Calculated properties

1. trigonal TiNbAlC (space group P-3m1, no. 164), W-on-Ti substitution (W(Ti)), 1 in 8: DFT-PBEsol density of states within about 0.4 eV of the Fermi level 0.358 states/eV per atom
2. monoclinic Ge7Si4C3 (space group Cm, no. 8), Sn-on-C substitution (Sn(C)) (site 1 of 3), 1 in 9: HSEsol density of states within about 0.4 eV of the Fermi level 0.032 states/eV per atom
3. Sr4GaSi3 (space group Pmm2): DFT-HSE06 (remark: doubtful: the average over energy may be far from the value at the Fermi level itself, and can even change the other way) density of states within about 0.4 eV of the Fermi level 0.257 states/eV per atom
4. trigonal Zr6RhSb2 (space group P31m, no. 157), neutral interstitial H (H(i)), 27-atom cell: DFT-HSE06 density of states within about 0.4 eV of the Fermi level 0.522 states/eV per atom
5. D024 TiPt3 (space group P63/mmc, no. 194), Cu-on-Pt substitution (Cu(Pt)) (site 2 of 2), 1 in 24: r²SCAN+SOC density of states within about 0.4 eV of the Fermi level 0.510 states/eV per atom
6. tetragonal RuIr3 (space group P4/mmm, no. 123), Au-on-Ir substitution (Au(Ir)) (next to 8 Ir and 4 Ru), 1 in 24: optB86b-vdW density of states within about 0.4 eV of the Fermi level 0.947 states/eV per atom
7. trigonal HfPt3Se6Te2 (space group P3m1, no. 156), neutral Pt antisite on the Te site (Pt(Te)) (site 1 of 2), 36-atom cell: rVV10 density of states within about 0.4 eV of the Fermi level 0.271 states/eV per atom
8. monoclinic Zr7CN6 (space group C2/m, no. 12): DFT-r2SCAN density of states within about 0.4 eV of the Fermi level 0.307 states/eV per atom
9. CrNi7 (space group P-6m2), Ag substituting for Ni (site 1 of 3), 1 in 21: DFT-HSE06 density of states within about 0.4 eV of the Fermi level 0.389 states/eV per atom, spin polarisation near the Fermi level -22.64 %, largest spin moment on one atom 3.239 μB
10. tetragonal Fe7Co (space group P4/mmm, no. 123): DFT-PBEsol density of states within about 0.4 eV of the Fermi level 0.861 states/eV per atom, spin polarisation near the Fermi level 22.14 %, largest spin moment on one atom 2.360 μB, magnetocrystalline anisotropy (positive for an easy axis) -0.002 meV/atom, magnetocrystalline anisotropy per volume (positive for an easy axis) -0.030 MJ/m³, orbital moment of the most magnetic element 0.047 μB
11. cubic Ag7Sn (space group Fm-3m, no. 225), neutral vacancy on the Ag sublattice (V(Ag)) (next to 10 Ag and 2 Sn), 32-atom cell: DFT-HSE06 density of states within about 0.4 eV of the Fermi level 0.250 states/eV per atom
12. hexagonal Ca3Mg3In2 (space group P-62m, no. 189), neutral Mg antisite on the In site (Mg(In)), 24-atom cell: sX-LDA density of states within about 0.4 eV of the Fermi level 0.586 states/eV per atom
13. Mg14ZrAl (space group Amm2), Ag substituting for Mg (site 5 of 7), 1 in 28: AM05 density of states within about 0.4 eV of the Fermi level 0.449 states/eV per atom
14. L12 Pt3Ag (space group Pm-3m, no. 221), Re-on-Pt substitution (Re(Pt)), 1 in 24: OFR2 density of states within about 0.4 eV of the Fermi level 0.853 states/eV per atom
15. NpPt3 (space group P63/mmc), neutral Np vacancy (site 1 of 2), 32-atom cell: r²SCAN-L density of states within about 0.4 eV of the Fermi level 0.876 states/eV per atom, spin polarisation near the Fermi level 49.33 %, net spin moment of the cell 20.71 μB, largest spin moment on one atom 2.986 μB
16. cubic AgAuSn (space group F-43m, no. 216), neutral Au antisite on the Sn site (Au(Sn)), 24-atom cell: r²SCAN+SOC density of states within about 0.4 eV of the Fermi level 0.370 states/eV per atom